DFT results

Within transition-state theory on RPBE//r2SCAN+rVV10, the reaction O-Sn(NMe2)3* + NH3 → O-Sn(NH2)(NMe2)2* + HNMe2 (co-reactant's ligand exchange; following O-H* + Sn(NMe2)4 → O-Sn(NMe2)3* + HNMe2; the grafted Sn is bonded to one O of the surface) on α-cristobalite SiO2(101) surface with a single-silanol density of 4.9 nm⁻² (1.63 nm² cell) (remark: r2SCAN+rVV10 missed its lab check on barriers; the products lie above the transition state) is found to have a log10 k (s⁻¹) for barrier crossing from the adsorbed state, 300 °C of 5.1 and a log10 k (s⁻¹) for barrier crossing from the adsorbed state, 400 °C of 6.1.
The reaction Cl* + H* → HCl(g) (recombinative desorption) at neighbouring atoms of two dimers in one row (Si-Cl and Sn-H) on clean Si(001)-(2×1) apart from the reaction site (2.36 nm² cell) was studied in transition-state theory on r2SCAN+rVV10 (remark: this method missed its lab check on barriers; a state with two lone dangling bonds may have a lower, spin-polarized form; the saddle may be that of another motion), where its base-10 logarithm of the barrier-crossing rate constant in s⁻¹ at 400 °C equals -0.1, its base-10 logarithm of the barrier-crossing rate constant in s⁻¹ at 600 °C equals 3.1, its base-10 logarithm of the barrier-crossing rate constant in s⁻¹ at 800 °C equals 5.2 and its base-10 logarithm of the barrier-crossing rate constant in s⁻¹ at 1000 °C equals 6.6.
The reaction H* + H* → H2(g) (recombinative desorption) at the two atoms of one dimer (Si-H and Si-H) on otherwise clean Si(001)-(2×1) with one As substituent in the nearest equivalent top site unbonded to the site (2.36 nm² cell) was studied in transition-state theory on r2SCAN+rVV10 (remark: this method missed its lab check on barriers), where its base-10 logarithm of the barrier-crossing rate constant in s⁻¹ at 400 °C equals -5.4, its base-10 logarithm of the barrier-crossing rate constant in s⁻¹ at 600 °C equals -1.0, its base-10 logarithm of the barrier-crossing rate constant in s⁻¹ at 800 °C equals 1.7 and its base-10 logarithm of the barrier-crossing rate constant in s⁻¹ at 1000 °C equals 3.6.
The reaction PH3(g) → PH2* + H* (dissociative adsorption; PH2 goes to the Si atom and H to the Sb atom) at the two atoms of one dimer (bare Si and bare Sb) on adsorbate-free Si(001)-(2×1) (2.36 nm² cell) was studied in transition-state theory on HSE06-D3(BJ)//r2SCAN+rVV10 (remark: r2SCAN+rVV10 missed its lab check on barriers; its electronic state is in doubt; the adsorbed state is at another site), where its log10 k (s⁻¹) for barrier crossing from the adsorbed state, 400 °C equals 1.7, its log10 k (s⁻¹) for barrier crossing from the adsorbed state, 600 °C equals 4.2, its log10 k (s⁻¹) for barrier crossing from the adsorbed state, 800 °C equals 5.8 and its log10 k (s⁻¹) for barrier crossing from the adsorbed state, 1000 °C equals 6.9.
Within transition-state theory on rev-vdW-DF2//r2SCAN+rVV10, the reaction BH3(g) → BH2* + H* (dissociative adsorption) at the two atoms of one dimer (bare Ge and bare Ge) on clean Si0.5Ge0.5(001)-(2×1) strained to Si (−2.0%) (2.36 nm² cell) (remark: r2SCAN+rVV10 missed its lab check on barriers; one random arrangement of the alloy) is found to have a log10 k (s⁻¹) for barrier crossing from the adsorbed state, 400 °C of 11.8, a log10 k (s⁻¹) for barrier crossing from the adsorbed state, 600 °C of 12.1, a log10 k (s⁻¹) for barrier crossing from the adsorbed state, 800 °C of 12.3 and a log10 k (s⁻¹) for barrier crossing from the adsorbed state, 1000 °C of 12.5.
The ligand transfer O* + Hacac → O-H* + acac*, which hands acac to a top In atom (originally bonded to 5 O) on In2O3 (bixbyite), (111) surface, no adsorbates (1.78 nm² cell) was studied in transition-state theory on HSE06-D3(BJ)//r2SCAN+rVV10 (remark: not checked against measurements), where its log10 k (k in s⁻¹) at 150 °C, starting from the adsorbed state equals 11.1, its log10 k (k in s⁻¹) at 250 °C, starting from the adsorbed state equals 11.5 and its log10 k (k in s⁻¹) at 350 °C, starting from the adsorbed state equals 11.7.
Within transition-state theory on rev-vdW-DF2//r2SCAN+rVV10, the etch step (*Si)(*SiH)2SiF + HF(g) + NH3(g) → (*Si)(*SiH)SiF2 + *SiH2 + NH3(g) (HF breaking the Si-Si chain bond, with NH3 as the proton's relay) on Si(110) with a monolayer of H (one on each outermost Si atom) (1.25 nm² cell) (remark: r2SCAN+rVV10 missed its lab check on barriers) is found to have a log₁₀ of the surface reaction rate constant k (s⁻¹) from the adsorbed state at 25 °C of -9.3, a log₁₀ of the surface reaction rate constant k (s⁻¹) from the adsorbed state at 250 °C of -0.3 and a log₁₀ of the surface reaction rate constant k (s⁻¹) from the adsorbed state at 600 °C of 4.6.
Within transition-state theory on rev-vdW-DF2//r2SCAN+rVV10, the reaction H* + H* → H2(g) (recombinative desorption) at neighbouring atoms of two dimers in one row (Ge-H and Ge-H) on Ge(001)-(2×1):H at an in-plane strain of +1.5% (2.64 nm² cell) (remark: r2SCAN+rVV10 missed its lab check on barriers) is found to have a base-10 logarithm of the barrier-crossing rate constant in s⁻¹ at 300 °C of 1.8, a base-10 logarithm of the barrier-crossing rate constant in s⁻¹ at 400 °C of 3.5 and a base-10 logarithm of the barrier-crossing rate constant in s⁻¹ at 500 °C of 4.8.
Within transition-state theory on r2SCAN+rVV10, the reaction O-H* + (O)2GaMe* → (O)3Ga* + CH4 (later ligand exchange; following O-H* + GaMe3 → O-GaMe2* + CH4 and then O-H* + O-GaMe2* → (O)2GaMe* + CH4; the grafted Ga is bonded to two O and two OH of the surface) on β-phase Ga2O3(010) surface after hydroxylation, with areal densities of 5.8 nm⁻² for terminal OH and 5.8 nm⁻² for bridging OH (1.37 nm² cell) (remark: this method missed its lab check on barriers) is found to have a base-10 logarithm of the barrier-crossing rate constant in s⁻¹ at 100 °C of -6.8, a base-10 logarithm of the barrier-crossing rate constant in s⁻¹ at 200 °C of -2.7, a base-10 logarithm of the barrier-crossing rate constant in s⁻¹ at 300 °C of 0.0 and a base-10 logarithm of the barrier-crossing rate constant in s⁻¹ at 400 °C of 1.9.
Within transition-state theory on rev-vdW-DF2//r2SCAN+rVV10, the reaction Cl* + H* → HCl(g) (recombinative desorption) at the two atoms of one dimer (Si-Cl and Si-H) on otherwise adsorbate-free Si0.75Ge0.25(001)-2×1 (2.41 nm² cell) (remark: r2SCAN+rVV10 missed its lab check on barriers; a higher saddle may lie on the way; one random arrangement of the alloy; the products lie above the transition state; the saddle may be that of another motion; the surface rearranged as it relaxed) is found to have a base-10 logarithm of the barrier-crossing rate constant in s⁻¹ at 400 °C of -2.8, a base-10 logarithm of the barrier-crossing rate constant in s⁻¹ at 600 °C of 1.2, a base-10 logarithm of the barrier-crossing rate constant in s⁻¹ at 800 °C of 3.7 and a base-10 logarithm of the barrier-crossing rate constant in s⁻¹ at 1000 °C of 5.5.
Within transition-state theory on HSE06-D3(BJ)//r2SCAN+rVV10, the reaction OH* + H* → H2O(g) (recombinative desorption) at two neighbouring top atoms (Ga-OH and Ga-H) on otherwise H-covered GaN(0001) (H on three top atoms in four, 1.05 nm² cell) (remark: r2SCAN+rVV10 missed its lab check on barriers; the products lie above the transition state) is found to have a base-10 logarithm of the barrier-crossing rate constant in s⁻¹ at 700 °C of 4.0, a base-10 logarithm of the barrier-crossing rate constant in s⁻¹ at 900 °C of 5.5 and a base-10 logarithm of the barrier-crossing rate constant in s⁻¹ at 1100 °C of 6.6.
Within transition-state theory on HSE06-D3(BJ)//r2SCAN+rVV10, the ligand transfer F* + Si(CH3)4 → CH3* + SiF(CH3)3, which hands CH3 to a top Al atom (originally bonded to 2 O and 2 F) on fluorinated α-Al2O3(0001), with 10.2 F per nm² (1.37 nm² cell) (remark: r2SCAN+rVV10 missed its lab check on barriers; a higher saddle may lie on the way; the starting site has a lower form) is found to have a log10 k (k in s⁻¹) at 150 °C, starting from the adsorbed state of 0.1, a log10 k (k in s⁻¹) at 250 °C, starting from the adsorbed state of 2.4 and a log10 k (k in s⁻¹) at 350 °C, starting from the adsorbed state of 4.0.